1. gaseous SeS2, name: selenium disulfide: B2GP-PLYP-D3(BJ)//ωB97X-D3(BJ) vertical ionisation energy (VIE) 9.45 eV, EA_adiab 2.81 eV
2. hydroxylated (-111) face of monoclinic-phase ZrO2 bearing 4.5 bridging OH groups per square nanometer, N atom (in C6H4N3; bonded to N and C; accepting an H bond from O) of reacted benzotriazole (split into C6H4N3 (on Zr) and H (on O)), coverage 0.75 per nm²: PBEsol ΔSCF on r2SCAN+rVV10 geometries (remark: its lab check passed, but had no case like this; other products may be lower) binding energy Eb of the nitrogen 1s level with respect to the vacuum level of the surface without adsorbates (calibrated to one measured line) 404.16 eV